{"compound": "RbO4Br", "space_group": "No. 62", "method": "MACE-MPA-0 (machine-learned potential)", "lowest ω_opt(Γ) (< 0 if imaginary) [cm⁻¹]": -35.71}
{"compound": "HfTa2Te6", "space_group": "No. 12", "method": "optPBE-vdW", "lowest ω_opt(Γ) (< 0 if imaginary) [cm⁻¹]": 33.30}
{"compound": "NbIrB3", "space_group": "No. 63", "method": "PET-MAD-S 1.6 (machine-learned potential)", "lowest ω_opt(Γ) (< 0 if imaginary) [cm⁻¹]": 83.57}
{"compound": "Na2Fe2OSe2", "space_group": "No. 139", "method": "PET-OMat-S (machine-learned potential)", "lowest ω_opt(Γ) (< 0 if imaginary) [cm⁻¹]": 96.61}
{"compound": "ZrRuAl", "space_group": "No. 189", "method": "PET-OMat-S (machine-learned potential)", "lowest ω_opt(Γ) (< 0 if imaginary) [cm⁻¹]": 113.9}
{"compound": "K2MnCl4Br2", "space_group": "No. 139", "method": "PBEsol", "lowest ω_opt(Γ) (< 0 if imaginary) [cm⁻¹]": -28.40}
{"compound": "ordered Ga0.2Al0.8N", "space_group": "No. 82", "method": "PET-OMat-S+D3(BJ) (machine-learned potential)", "lowest ω_opt(Γ) (< 0 if imaginary) [cm⁻¹]": 245.4}
{"compound": "BaAu6Ge", "space_group": "No. 166", "method": "MACE-MPA-0 (machine-learned potential)", "lowest ω_opt(Γ) (< 0 if imaginary) [cm⁻¹]": 35.35}